DFT results

Task: estimate the rev-vdW-DF2 result for Bi₈La₄Zn₃ in No. 42.
Answer: calculated electronic gap between occupied and empty levels 0.000 eV

Task: estimate the r2SCAN+D3(BJ) result for a freestanding sheet of Ga₂Mg₂S₂Se₃ in No. 164 (2 layers thick).
Answer: calculated band gap E_g 1.3 eV

Q: What does EV93 give for the (112̄0) surface of CHfNTa in No. 156 (film thickness 6.2 Å)?
A: The calculated band gap E_g is 0.0 eV.

Q: What does vdW-DF2 give for CoNi₂Si₄W₂ in No. 44?
A: The formation energy is 0.1 eV per atom.

Task: estimate the PET-OMat-S (machine-learned potential) result for a neutral Mn vacancy in MnFe2Al in F-43m (32-atom cell, from the pure elements).
Answer: E_f 0.9 eV

Task: estimate the GGA-PBEsol result for CaMg5InGa in C2/c.
Answer: ρ_calc 3.087 g cm⁻³, nearest-neighbor distance averaged over all atoms 2.905 angstrom and mean bond length at the Ga site for 9-fold coordination 2.966 angstrom

Task: estimate the LDA result for Ag substituting for Ni in L10 NiPt in P4/mmm (25% Ag).
Answer: N(E) within ~0.4 eV of E_F 1.499 states/eV per atom, spin polarisation in the vicinity of the Fermi level -26.86 %, total magnetic moment per cell 2.857 Bohr magnetons and maximum atom-resolved spin moment 0.679 Bohr magnetons

Q: What does PET-MAD-S 1.6 (machine-learned potential) give for the (010) surface of Tl2Cu2ZrS4 in C2/m (7.4 Å film)?
A: The surface energy σ is 0.5 J/m2.

Task: estimate the r²SCAN result for Mg₄Pt₅Sn₆ in No. 8.
Answer: N(E) within ~0.4 eV of E_F 0.382 states/eV per atom

Task: estimate the GGA-PBEsol result for the (100) surface of BaCuBSe3 in C2/m (15.4 Å film) (remark: doubtful: the cells may differ in a second way, such as a distortion that only some of them made, so their differences needn't come from the stated change).
Answer: surface energy σ 0.4 J/m2

Q: What does GGA-PBEsol give for Mo₄PtTa₅ in No. 123?
A: The volume is 16 Å^3/atom.

Task: estimate the r²SCAN result for the (101) surface of NbAu2Zn3 in P4/mmm (5.5 Å film).
Answer: workfunction 4.4 eV

Task: estimate the BLYP result for a film, in (101) orientation, of AgTi (≈14 Å thick, Ag → Cd substitution at the outermost Ag sites).
Answer: N(E) within ~0.2 eV of E_F 0.815 states/eV per atom

Task: estimate the r²SCAN result for Ca-site Pb (PbCa) in Al₂CaO₄ in No. 11 (site fraction 1/4).
Answer: substitution energy 5.1 eV

Q: What does MS-PBEl give for C₂SiTi in No. 115?
A: The effective mass of electrons is 0.45 m_0.

Task: estimate the r2SCAN+rVV10 result for a neutral Cd vacancy (next to 2 S and 2 Se) in MgCd3S3Se in Cm (48-atom cell) (remark: doubtful: the moment doesn't fit the electron count, so bands are partly filled on this k-mesh).
Answer: calculated largest E_g near the Fermi energy 1.472 eV and calculated electronic gap between occupied and empty levels 0.000 eV

Task: estimate the PET-MAD-S 1.6 (machine-learned potential) result for the (110) surface of ClF₃PdRb₂ in No. 38 (film thickness 7.1 Å).
Answer: surface energy σ 0.3 J/m2

Task: estimate the HISS result for Cu2CdSnS4 in Pmn21 (remark: doubtful).
Answer: calculated largest E_g near the Fermi energy 1.905 eV
Experimentally, Cu2CdSnS4 (tetragonal, I-42m) has a band gap of 1.39 eV.

Q: What does HSE give for the (11-20) surface of CoNi2InSb in P-6m2 (4.1 Å film)?
A: The calculated band gap E_g is 0.0 eV.

Task: estimate the optB88-vdW result for the (001) surface of CsRb4Br5 in I4/mmm (17.3 Å film).
Answer: conduction band minimum below the vacuum level 1.9 eV

Q: What does HSEsol give for Mo₃V₅ in No. 123?
A: The N(E) within ~0.4 eV of E_F is 0.855 states/eV per atom.

Q: What does PBEsol+D3(BJ) give for the (110) surface of thortveitite-type As₂Ca₂O₇ in No. 12 (film thickness 5.5 Å) (remark: doubtful: the cells may differ in a second way, such as a distortion that only some of them made, so their differences needn't come from the stated change)?
A: The conduction band minimum below the vacuum level is 2.9 eV.

Q: What does r²SCAN give for the (010) surface of NiPd₂Te₂ in No. 72 (film thickness 22.5 Å)?
A: The N(E) within ~0.2 eV of E_F is 0.540 states/eV per atom.

Task: estimate the HSE result for Zr substituting for Nb in NbAsO5 in P4/n (1 in 4).
Answer: calculated largest E_g near the Fermi energy 3.123 eV, calculated electronic gap between occupied and empty levels 1.808 eV, total magnetic moment per cell 1 Bohr magnetons and maximum atom-resolved spin moment 0.705 Bohr magnetons